HSE06 predicts that CdAlSbTe in R3m has a calculated band-gap energy of 1.8 eV.
r2SCAN+rVV10 gives Ti5Te4 in I4/m (no spin) a calculated band-gap energy of 0.0 eV.
OFR2 predicts that ErZn12 in I4/mmm (remark: 4f levels left out) has a calculated band-gap energy of 0.0 eV.
HSE06 predicts that Sb2SiO5 in Cmc21 has a calculated band-gap energy of 4.4 eV.
r2SCAN+rVV10 gives Th3AsN3 in R-3 a calculated band-gap energy of 0.5 eV.
r2SCAN predicts that Cd2TiO4 in Fd-3m has a calculated band-gap energy of 2.9 eV.
HSE06 predicts that As2O5 in P41212 has a calculated band-gap energy of 3.7 eV.
r2SCAN+rVV10 predicts that Zn3PI2Br in Pm has a calculated band-gap energy of 2.2 eV.